DFT (r2SCAN) gives the (20-21) face of zirconium oxide (Zr3O) (space group P6_322) a surface energy of 1.96 J/m^2.

DFT (r2SCAN) gives the (110) surface of NbTcO4 (space group I41md) a surface energy of 1.43 J/m^2.

r2SCAN+rVV10 gives the (11-23) surface of Ca3LaSb3 (space group R3c) a surface energy of 0.88 J/m^2.

DFT (PBEsol) predicts that the (311) face of cobalt palladium sulfide (Co2Pd14S7) (space group Fmm2) has a surface energy of 1.23 J/m^2.

r2SCAN+U gives the (210) face of potassium iron oxide (KFeO2) (space group Pna2_1) (remark: may be polar) a surface energy of 0.94 J/m^2.

DFT (r2SCAN) predicts that the (102) face of Pt8CrO4(SO4)7 (space group P-4) (NSP calculation) (remark: may be polar) has a surface energy of 0.82 J/m^2.

DFT (r2SCAN) predicts that the (11-24) face of W-Co compound WCo3 (space group P-6m2) has a surface energy of 2.26 J/m^2.

DFT (r2SCAN) gives the (12-31) surface of Ir2WO6 (space group P321) (remark: may be polar) a surface energy of 1.86 J/m^2.

DFT (r2SCAN) predicts that the (0001) face of β-TeO3 has a surface energy of 1.58 J/m^2.

r2SCAN+rVV10 gives the (101) face of In2TeS2 (space group I4_1md) (remark: may be polar) a surface energy of 0.58 J/m^2.

r2SCAN+rVV10 gives the (210) face of beryllium bromide (BeBr2) (space group Pbcm) a surface energy of 0.20 J/m^2.

r2SCAN+rVV10 predicts that the (100) face of lithium indium iodide (LiInI4) (space group P2_1/c) has a surface energy of 0.15 J/m^2.